Within rVV10, Ce3Pd3Bi4 (I-43d) is found to have a spin moment of Ce of 0.00 μB.
Within HSE06+D3, rock-salt cerium nitride is found to have a spin moment of Ce of 0.89 μB.
Al₃CeNi₂ (P6/mmm) was studied in PBE+D3, where its spin moment of Ce equals 0.00 μB.
Within r2SCAN+D4, CePt (Cmcm) is found to have a spin moment of Ce of 0.93 μB.
Within DFT-LDA, CeNaP₂Se₆ (P2₁/c) is found to have a spin moment of Ce of 0.93 μB.
C15 Laves phase CeIr₂ was studied in DFT (r2SCAN), where its spin moment of Ce equals 0.36 μB.
Within RPBE, CeCo3B2 (P6/mmm) is found to have a spin moment of Ce of 0.00 μB and a spin moment of Co of 0.00 μB.
Ce₇Ni₃ (P6₃mc) was studied in rev-vdW-DF2, where its spin moment of Ce equals 0.00 μB.
Within RPBE, CeCoIn5 (P4/mmm) is found to have a spin moment of Ce of 0.78 μB and a spin moment of Co of 0.10 μB.
Within hybrid DFT (HSE06), CdCeCsSe₃ (Cmcm) is found to have a spin moment of Ce of 1.00 μB.
filled skutterudite CeFe₄P₁₂ was studied in r2SCAN+D3, where its spin moment of Ce equals 0.00 μB.
Ce₆S₁₇Si₄ (P1̄) was studied in revPBE, where its spin moment of Ce equals 1.01 μB.
Within DFT (PBEsol), CeClO₄W (Pc) is found to have a spin moment of Ce of 0.74 μB.
Within AM05, cerium tetraboride (CeB₄) (P4/mbm) is found to have a spin moment of Ce of 0.00 μB.
CeP₂S₇Tl₂ (P2₁/c) was studied in revPBE (remark: it relaxed far from the starting structure), where its spin moment of Ce equals 0.98 μB.
Within rev-vdW-DF2, cerium dialuminide (CeAl₂) (Fd3̄m) is found to have a spin moment of Ce of 0.76 μB. Measurements on CeAl2 (Fd-3m) find an ordered moment of 0.53 μB (for Ce).
Within DFT (r2SCAN), cerium monosilicide (CeSi) (Pnma) is found to have a spin moment of Ce of 1.09 μB.
CeOs4P12 (Im-3) was studied in rev-vdW-DF2, where its spin moment of Ce equals 0.00 μB.
CeSn₃ (Pm3̄m) was studied in HSE06+D3, where its spin moment of Ce equals 0.99 μB.
AlCe₃ (P6₃/mmc) was studied in SCAN, where its spin moment of Ce equals 1.10 μB.
cerium(III) oxide (Ce₂O₃) (P3̄m1) was studied in revPBE, where its spin moment of Ce equals 0.83 μB.
cerium hexaboride (CeB₆) (Pm3̄m) was studied in BEEF-vdW, where its spin moment of Ce equals 0.97 μB. In experiments on it, the ordered moment is 0.7 μB (CaB6 type, for Ce, 1.3 K).
Within optB88-vdW, CeIn₃ (Pm3̄m) is found to have a spin moment of Ce of 0.87 μB. As measured, it has an ordered moment of 0.65 μB (AuCu3 type, for Ce).
Within DFT (PBEsol), Ce₃Ga₃Ge₂O₁₀S₃ (P6̄2c) is found to have a spin moment of Ce of 0.90 μB.